Computed values

trigonal TiVS4 in P-3m1, #164 | r2SCAN+rVV10 | electronic DOS in a window of about ±0.2 eV centered on the Fermi energy: 0.244 states/eV per atom | spin polarization P close to the Fermi level: 42.72 % | maximum site-projected spin moment: 1.131 μB
monoclinic NbMoS2Se2 in Cm, #8 | rev-vdW-DF2 | electronic DOS in a window of about ±0.2 eV centered on the Fermi energy: 0.547 states/eV per atom
Zr4WC5 in R-3m | PBEsol | electronic DOS in a window of about ±0.2 eV centered on the Fermi energy: 0.238 states/eV per atom
cubic Ta3Sn in Pm-3m, #221 | WC | electronic DOS in a window of about ±0.2 eV centered on the Fermi energy: 0.975 states/eV per atom
SnZrSe2Te2, isolated sheet | PBE | electronic DOS in a window of about ±0.2 eV centered on the Fermi energy: 0.270 states/eV per atom
TiPtSSe3 in P3m1 | r2SCAN+rVV10 | electronic DOS in a window of about ±0.2 eV centered on the Fermi energy: 0.262 states/eV per atom
cubic MnTe in Fm-3m, #225 | r²SCAN | electronic DOS in a window of about ±0.2 eV centered on the Fermi energy: 0.186 states/eV per atom | average electron speed at the Fermi level: 4.588 10⁵ m/s | spin polarization P close to the Fermi level: 59.51 % | maximum site-projected spin moment: 4.601 μB; vs observed: MnTe (NiAs type, P63/mmc): ordered moment = 5 μB (for Mn)
rhombohedral PtAgCu3 in R3m, #160 | PBEsol | electronic DOS in a window of about ±0.2 eV centered on the Fermi energy: 0.338 states/eV per atom
tetragonal Ni2NH in P-4m2, #115, lattice fixed to that of Ni2NF | PBE | electronic DOS in a window of about ±0.2 eV centered on the Fermi energy: 0.420 states/eV per atom | average electron speed at the Fermi level: 1.917 10⁵ m/s
cubic PdIn in Pm-3m, #221 | revPBE | electronic DOS in a window of about ±0.2 eV centered on the Fermi energy: 0.399 states/eV per atom | average electron speed at the Fermi level: 9.401 10⁵ m/s
cubic TaGe in F-43m, #216 | PBE | electronic DOS in a window of about ±0.2 eV centered on the Fermi energy: 0.825 states/eV per atom | average electron speed at the Fermi level: 3.799 10⁵ m/s
orthorhombic NbRh in Pmma, #51, uniaxial strain ε = -2% along [010] | PBEsol | electronic DOS in a window of about ±0.2 eV centered on the Fermi energy: 0.972 states/eV per atom | average electron speed at the Fermi level: 4.203 10⁵ m/s | uniaxial tensile stress (negative in compression): -7.366 GPa